## interstitial H near the interface of SiO2 on Si(001), 0.6 Å into the amorphous SiO2 from interface 1, bonded to 2 Si at charge +1, bonded to 1 Si at charge -1
hybrid DFT (HSE06) results
remark: one site in one model; a metastable level; its rebonding leaves an atom further out short of a bond; this method missed its lab check
(0/-1) charge transition level above the Si VBM: 0.79 eV
E$_{CBM}$(Si) − ε(0/-1): 0.33 eV
(0/-1) charge transition level above the VBM of amorphous SiO$_{2}$: 4.40 eV
E$_{CBM}$(a-SiO$_{2}$) − ε(0/-1): 3.07 eV

## an O vacancy near the interface of Hf0.5Zr0.5O2/SiO2 on Si(001), 1.0 Å into the amorphous SiO2 from interface 4, the lower (001) face of Si against SiO2, at a site bonded to 2 Si
hybrid DFT (HSE06) results
remark: one site in one model; one charge is only metastable; this method missed its lab check
(+1/0) charge transition level above the Si VBM: -1.01 eV
E$_{CBM}$(Si) − ε(+1/0): 2.14 eV
(+1/0) charge transition level above the VBM of amorphous Hf$_{0.5}$Zr$_{0.5}$O$_{2}$: 2.28 eV
E$_{CBM}$(a-Hf$_{0.5}$Zr$_{0.5}$O$_{2}$) − ε(+1/0): 3.03 eV
(+1/0) charge transition level above the VBM of amorphous SiO$_{2}$: 2.78 eV
E$_{CBM}$(a-SiO$_{2}$) − ε(+1/0): 4.69 eV

## O vacancy near the interface of a ZrO$_{2}$ and SiO$_{2}$ bilayer on Si(001), ZrO$_{2}$ outermost, 0.1 Å inside the amorphous ZrO$_{2}$ layer from interface 3 (second SiO$_{2}$/ZrO$_{2}$ boundary), 1 Si and 2 Zr neighbours bonded
hybrid DFT (HSE06) results
remark: one site in one model; a metastable level; a lower structure may be missing; this method missed its lab check
(+2/+1) charge transition level above the Si VBM: 1.10 eV
E$_{CBM}$(Si) − ε(+2/+1): 0.03 eV
(+2/+1) charge transition level above the VBM of amorphous ZrO$_{2}$: 4.39 eV
E$_{CBM}$(a-ZrO$_{2}$) − ε(+2/+1): 0.67 eV
(+2/+1) charge transition level above the VBM of amorphous SiO$_{2}$: 4.95 eV
E$_{CBM}$(a-SiO$_{2}$) − ε(+2/+1): 2.53 eV

## O vacancy with added F near the HfO$_{2}$/Si(001) interface, 1.1 Å inside the amorphous HfO$_{2}$ layer from interface 1, the top (001) Si face
TASK results
remark: one site in one model; includes a wider rearrangement of the stack; the same calculation in HSE06 missed its lab check
(+1/-1) charge transition level above the Si VBM: 0.98 eV

## nitrogen vacancy near the Si$_{3}$N$_{4}$/Si(001) interface, a-Si$_{3}$N$_{4}$ side of interface 1, d = 2.1 Å
TASK results
remark: one site in one model; a lower state of another sort isn't counted; the same calculation in HSE06 missed its lab check
(+1/0) charge transition level above the Si VBM: 0.41 eV

## oxygen vacancy near the Si$_{2}$N$_{2}$O/Si(001) interface, 2-coordinated site (all Si) in amorphous Si$_{2}$N$_{2}$O, 0.3 Å away from interface 1
HISS results
remark: one site in one model; a metastable level in HSE06; the carrier is trapped on other atoms nearby; not converged with the cell's size; the same calculation in HSE06 missed its lab check
(+2/+1) charge transition level above the Si VBM: 0.51 eV

## Si dangling bond (backed by two N and one O) with added O near the interface of Si4O5N2 on Si(001), a-Si$_{4}$O$_{5}$N$_{2}$ side of interface 1, d = 4.1 Å
hybrid DFT (HSE06) results
remark: one site in one model; a lower structure may be missing; the passivant also bonds to other atoms; its rebonding leaves an atom further out short of a bond; this method missed its lab check
(+1/0) charge transition level above the Si VBM: 0.22 eV
(0/-1) charge transition level above the Si VBM: 0.98 eV

## H_i near the interfaces of the HfO$_{2}$/SiO$_{2}$/Si(110) stack, 0.6 Å on the Si side of interface 1, the top Si(110) face under SiO$_{2}$, coordinated by 1 Si at charge +1 and by 1 Si at charge -1
TASK results
remark: one site in one model; its depth differs with its charge; the same calculation in HSE06 missed its lab check
(+1/-1) charge transition level above the Si VBM: 0.79 eV

## a Si vacancy near the interface of Al2O3 on Si(001), 4.6 Å into the Si from interface 1, the upper (001) face of Si against Al2O3, at a site bonded to 4 Si
DFT (r2SCAN) results
remark: one site in one model; a metastable level in HSE06; the defect moves or rebonds away from this site; a nearby site is lower; a lower state of another sort isn't counted; includes a wider rearrangement of the stack; not converged with the cell's size; the same calculation in HSE06 missed its lab check
(-1/-2) charge transition level above the Si VBM: 0.39 eV